DFT results

crystal	system	functional	remark	log10(k$_{∞}$/cm³ molecule⁻¹ s⁻¹) at 100 °C	log10(k$_{∞}$/cm³ molecule⁻¹ s⁻¹) at 200 °C	log10(k$_{∞}$/cm³ molecule⁻¹ s⁻¹) at 300 °C	log10(k$_{∞}$/cm³ molecule⁻¹ s⁻¹) at 400 °C
gas-phase silylation Sc(Me-amd)Cp2 + SiH4 → Sc(Me-amd)(SiH3)Cp + CpH	Me-amd: N,N'-dimethylacetamidinate	transition-state theory with Eckart tunneling on ωB97M-V//ωB97X-D3(BJ)	not checked against measurements	-41.0	-35.3	-31.5	-28.8
gas-phase protolytic ligand exchange between SnCl$_{4}$ and CH$_{3}$CH(CH$_{3}$)OH forming Sn(CH$_{3}$CH(CH$_{3}$)O)Cl$_{3}$ and HCl	-	transition-state theory with Eckart tunneling on ωB97M-V//ωB97X-D3(BJ)	this method missed its lab check on rates	-20.7	-19.5	-18.7	-18.2
protolytic elimination of HF from Ta(CH$_{3}$O)$_{3}$F$_{2}$ + CH$_{3}$OH to form Ta(CH$_{3}$O)$_{4}$F in the gas phase	-	transition-state theory with Eckart tunneling on PBE0-D3(BJ)//ωB97X-D3(BJ)	the same calculation in ωB97M-V missed its lab check on rates; a lower saddle may exist	-16.1	-15.8	-15.6	-15.5
the gas-phase ligand exchange GeH3Cl + SiH4 → GeH4 + SiH3Cl	-	transition-state theory with Eckart tunneling on PW6B95-D3(BJ)//ωB97X-D3(BJ)	not checked against measurements	-37.0	-31.7	-28.2	-25.7